Calculated properties

| formula | case | method | remark | Si-Br distance in the transition state (breaking bond) [Å] | magnitude of the transition state's imaginary frequency (rigid slab) [cm-1] | net Bader charge on the adsorbate in the transition state [e] | zero-point correction to the forward barrier [eV] |
|---|---|---|---|---|---|---|---|
| the reaction SiBr4* → SiBr3* + Br* on Si-terminated Mo3Si(110) precovered with 11.8 Si per nm² | 1.35 nm² cell | rev-vdW-DF2 | the saddle is mainly another motion than the bond's breaking | 2.28 | 57 | -0.21 | -0.02 |